First-principles data

titanium oxyfluoride (P-6m2, no. 187) (element: K) was studied in r2SCAN, where its mean binding energy of potassium in the interstices equals 2.75 eV/atom, its V_avg for K intercalation equals 2.75 V, its relative volume change on filling with potassium equals 1.8 %, its potassium uptake in atoms per formula unit equals 0.33 and its energy above the convex hull of competing phases when fully loaded with potassium equals 24 meV atom⁻¹.

PbVF6 (Fm-3m) (element: K) was studied in r2SCAN+U, where its mean binding energy of potassium in the interstices equals 3.68 eV/atom, its V_avg for K intercalation equals 3.68 V, its relative volume change on filling with potassium equals 0.9 %, its energy above the convex hull of competing phases when fully loaded with potassium equals 63 meV atom⁻¹ and its abs(ΔV) per K atom added equals 1.4 Å^3.